Calculated properties

reaction MoO(acac)2* → Mo(acac)2* + O* on Mo(111), acac: acetylacetonate; harmonic transition-state theory on rev-vdW-DF2 (remark: this method missed its lab check on barriers); base-10 logarithm of the forward reaction rate constant in s⁻¹ at 200 °C: 6.0; base-10 logarithm of the forward reaction rate constant in s⁻¹ at 300 °C: 7.2; base-10 logarithm of the forward reaction rate constant in s⁻¹ at 400 °C: 8.0; base-10 logarithm of the per-site reverse rate constant in s⁻¹ at 300 °C and unit coverages: 6.6
gaseous GaCl2(OSiMe3), name: dichloro(trimethylsiloxo)gallium; binary-encounter-Bethe (BEB) theory on G0W0 levels//ωB97X-D3(BJ) (remark: not checked against measurements); ionization rate constant Kiz for Maxwellian electrons at Te = 2 eV: 3.6e-16 m³/s; ionization rate constant Kiz for Maxwellian electrons at Te = 3 eV: 3.6e-15 m³/s; ionization rate constant Kiz for Maxwellian electrons at Te = 5 eV: 2.7e-14 m³/s; ionization rate constant Kiz for Maxwellian electrons at Te = 10 eV: 1.5e-13 m³/s
OsAl (space group Pm-3m), W migration by the vacancy mechanism, on Al's site, paired with a vacancy of Al; optB86b-vdW on r²SCAN geometries (remark: not checked against measurements; activation energies built on it missed their lab check); migration barrier in all three dimensions: 5.20 eV; highest transition-state energy among the impurity hops, referenced to the ground-state impurity–vacancy complex: 5.20 eV
bare Al(111), ordered monolayer of the phosphonic acid C6H7O3P (R-PO(OH)2 → RPO3H* + ½ H2, R = phenyl), 4.84 molecules per nm², 2 per cell; optB88-vdW on rev-vdW-DF2 geometries (remark: not checked against measurements; a thicker slab binds a little more weakly); energy change per molecule on reaction of the gas with the uncoated surface (negative if energy is released): -3.09 eV
(0001) surface of α-Al2O3, hydroxylated with 15.3 bridging OH per nm², reaction O-SiH(NMe2)2* + H2O → O-SiH(NMe2)(OH)* + HNMe2 (co-reactant's ligand exchange; following O-H* + SiH(NMe2)3 → O-SiH(NMe2)2* + HNMe2; the grafted Si is bonded to one O of the surface), cell area 1.37 nm²; RPBE//r²SCAN+rVV10 (remark: not checked against measurements); E_ads before reaction (negative = bound): -0.27 eV; overall reaction energy ΔE (isolated reactants → isolated products): -1.13 eV; reaction energy ΔEr before product desorption, referenced to the separated reactants: -1.08 eV; desorption energy of the gas-phase product: -0.05 eV
β-Si3N4, C-for-N substitution, 2c site of nitrogen (threefold axis), +1 charge state, off-site relaxed C, no scattering by free carriers, 1·10²⁰ defects per cm³, direction average; HSE06 (partly with r²SCAN force constants) + T-matrix and Boltzmann transport (remark: the same calculation in r2SCAN missed its lab check on dopants that give free carriers; this method makes the pure crystal's conductivity far too high); lattice thermal conductivity at 300 K with defect scattering from the mass difference only: 203 W/mK
HfSe2 (space group P-3m1), decohesion between adjacent (10-10) planes, 1T polytype, split across a 1.08 Å interplanar gap, selenium exposed on both sides; r²SCAN+rVV10; rigid decohesion energy at an opening of 0.15 Å: 0.061 J/m^2; rigid decohesion energy at an opening of 0.3 Å: 0.208 J/m^2; rigid decohesion energy at an opening of 0.45 Å: 0.399 J/m^2; rigid decohesion energy at an opening of 0.56 Å: 0.550 J/m^2; rigid decohesion energy at an opening of 0.6 Å: 0.605 J/m^2; rigid decohesion energy at an opening of 0.8 Å: 0.872 J/m^2
dissociation of Mo(NH3)(CO)4* into Mo(CO)4* and NH3* on Mo/N-terminated β-Mo2N(001); optB88-vdW//rev-vdW-DF2 (remark: the same calculation in rev-vdW-DF2 missed its lab check; only an estimate, as no saddle converged); activation barrier relative to the adsorbed reactant: 0.56 eV
atomic N adsorbed on Cu(100), with half a layer of Cl in fourfold hollows (c(2×2)), coverage 0.99 per nm²; rev-vdW-DF2; shortest bond from adsorbate N to surface Cu: 1.90 Å
HfO2 (space group Pca21), Sr-for-Hf substitution neighboring H in an interstitial position, charge 0, spin 1/2, about C1 symmetry, nucleus: H with 1 O at 0.97 Å, 1 Sr at 2.41 Å and 1 Hf at 2.48 Å, part of the defect, 3.54 Å from the atom with the most spin; r²SCAN on HSE06 geometries (remark: this charge is never the stable one; the electron may be partly the host's own); ¹H isotropic hyperfine coupling constant: -0.01 MHz; axial component b of the ¹H hyperfine tensor (with A∥ = a + 2b): 1.20 MHz; spin density integrated over the atom's Voronoi cell: 0.000 electrons
β-Ga2O3, Se-for-O substitution, 3-fold Ga-coordinated O site, mean distance 1.91 Å, total magnetic moment 0 μB for q = +4 and 1 μB for q = +3, metastable configuration for q = +4; HISS (remark: it has rearranged away from the named sites; a lower electronic state was found; one charge is never the lowest (negative U); the carrier changes its orbital on the way; the host also self-traps holes; such barriers missed their lab check, and real ones can be far lower); classical barrier for hole capture at charge state +3 (configuration-coordinate diagram): 0.07 eV; Marcus hole-capture barrier, q = +3: 0.01 eV
β-Ga2O3 (C2/m) with substitutional Mn_Ga at a concentration of 1.6×10²¹ cm⁻³ (4.17% of Ga sites), neutral dopants periodically arranged on Cs sites with 6-fold oxygen coordination, undoped lattice constants from r2SCAN, SOC omitted; LAK on r²SCAN geometries (remark: not checked against measurements; another form is close in energy, and other methods may prefer it); theoretical second-lowest majority-spin in-gap impurity band, mean energy above the VBM: 2.81 eV; theoretical minimum energy of the second-lowest majority-spin defect band within the gap, measured from the valence-band edge: 2.74 eV; theoretical upper edge of the second-lowest majority-spin in-gap impurity band relative to the VBM: 2.87 eV; occupation of the second majority-spin in-gap impurity band counted up from the lowest: 0.0 %; fraction on the manganese atom of the second-lowest majority-spin impurity band in the gap: 66 %; contribution from atoms neighbouring the Mn impurity to the second-lowest-lying majority-spin defect band in the gap: 26 %
thermal ALD of Pt on Pt(111) using PtF6 and CH3CH2OH, doses: 10 Pa for 2 s then 100 Pa for 10 s, with 5 s purges; a mean-field microkinetic model on rev-vdW-DF2 (worse than guessing on published processes) (remark: this model missed its lab check; by-products leave only because the model's crowding weakens their binding; self-limited growth, with solid C favoured; not yet steady); net growth per cycle (GPC) of Pt at 100 °C: 0.48 atoms/nm²
polar orthorhombic Hf0.5Zr0.5O2 (space group 29) with cation-site Sr at 6.25% and compensating O vacancies on 3.12% of the O sublattice, (001) film biaxially strained by 0%, one Hf15Zr15Sr2O62 SQS, P reversal in 32 f.u., lowest path found, path unconstrained; HSE06 on r²SCAN+rVV10 geometries (remark: not checked against measurements); energy barrier for polarization reversal: 35.1 meV per formula unit
3C-GaP, Hg-for-Ga substitution, net spin moment: 1 μB for charge 0, 0 μB for charge -1; HISS (remark: such values missed their lab check); effective harmonic phonon energy of the q = 0 potential energy curve in the 0/-1 configuration coordinate diagram: 13 meV; structural relaxation energy of the q = -1 state from the atomic positions of the q = 0 state: 0.16 eV; SHR in charge state -1, from the geometry of charge state 0: 8.6; effective harmonic phonon energy of the q = -1 potential energy curve in the 0/-1 configuration coordinate diagram: 17 meV; luminescence band width at 0 K for capture of an electron by the defect with charge 0: 0.15 eV
amorphous HfAl2O5 network, reaction Hf-O + H2 → Hf-H + H-O of one molecule with one Hf-O bond, for one 2.07 Å Hf–O bond giving a low product, where the attacked Hf has 7 O nearest neighbours and the leaving O has 2 Al and 1 Hf at 103° and 104° to the bond; r²SCAN on r²SCAN+rVV10 geometries (remark: not checked against measurements; a learned potential made the glass; the search is unsure in glasses with a metal); encounter complex energy relative to the infinitely separated molecule and glass: 0.66 eV
reaction HMe-amd* → Me-amd* + H* on Ni/Si-terminated NiSi(010) (axes b < a < c), HMe-amd: N,N'-dimethylacetamidine, Me-amd: N,N'-dimethylacetamidinate; r²SCAN+rVV10//rev-vdW-DF2 (remark: not checked against measurements); reaction energy with each species adsorbed separately: -0.59 eV
4H-SiC (P63mc) doped with 7.6×10²⁰ cm⁻³ Se (1.56% of the C sublattice), periodic dopant array (neutral), hexagonal site, first shell 4 Si, lattice not relaxed for doping (undoped r2SCAN), Cs point group at the site, without SOC; r²SCAN (remark: not checked against measurements; another form is close in energy, and other methods may prefer it); change in energy on doping of the lowest level arising from the conduction band edge splitting: -0.912 eV; spectral weight (split conduction band edge, lowest level): 13 %; doping-induced energy shift of the second level from the bottom of the split CB edge manifold: -0.087 eV; fraction of conduction-band-edge spectral weight in the second lowest of the split levels: 16 %; doping-induced shift of the third-lowest sublevel of the split conduction band edge: -0.021 eV; spectral weight of level 3 (third-lowest in energy) of the split conduction band edge: 59 %
H-covered 4H-SiC(0001) with one adatom bound to each topmost Si, etch step (*C)Si(OH)3 + H2O(g) → *CH + Si(OH)4(g) (H2O breaking the last Si-C back bond; once the site has reacted with 2 H2O), cell area 0.98 nm²; r²SCAN+rVV10 (remark: may include the relief of strain in an etched pit; on the hexagonally stacked one of this polytype's two terraces); r(C–H) (newly formed bond, product): 1.08 Å
non-crystalline Ga-Zn oxide of metal composition Ga:Zn = 1:1, H atom (of a hydroxyl; nearest O at 0.977 and 1.74 Å; its O has Zn at 1.92 Å (which has 3 O), Zn at 1.96 Å (4 O), Zn at 2.38 Å (6 O)) at interstitial H (charge -1; as a hydroxyl; nearest metals Zn at 2.4 Å, Zn at 2.5 Å, Ga at 2.6 Å, Ga at 2.7 Å and Zn at 2.7 Å); LAK on r²SCAN geometries (remark: such values missed their lab check, which had only other elements; a learned potential made the glass; metals trap two of the electrons; includes a lasting rearrangement of the glass); NQCC C_Q for ²H: 0.247 MHz; quadrupole asymmetry parameter η: 0.04
gas-phase ion-pair formation e⁻ + As(OH)(OiPr)2 → As(OiPr)2⁺ + OH⁻ + e⁻; r²SCAN-D4//ωB97X-D3(BJ) (remark: not checked against measurements); thermochemical threshold Eth(0 K): 8.70 eV
2H-MoS2, F-for-S substitution neighboring a N-for-S substitution, 2H phase, experimental lattice parameters, -1 charge state, Cs symmetry; r²SCAN; average distance between the defect N atom and 3 neighboring Mo atoms: 1.975 Å; average distance between the defect F atom and 2 neighboring Mo atoms: 2.190 Å; total magnetic moment (spin contribution): 1 Bohr magnetons
Pt(NH2)(acac)(g) → Pt(NH2)(g) + acac(g), acac: acetylacetonato; r²SCAN-D4//ωB97X-D3(BJ) (remark: not checked against measurements); bond cleavage energy at 0 K: 3.69 eV
wurtzite GaN (space group P63mc), P on N's site next to a vacancy of Ga, net spin 1 μB at charge -2 and 0 μB at charge -3; r²SCAN (remark: the same atoms are lower as another defect; one charge would lose its carrier to a band; such energies were too low in their lab check); vertical excitation energy from the defect level to the CBM, initial charge state -3: 0.34 eV; Eem for hole capture at q = -3 (vertical, if radiative): 2.03 eV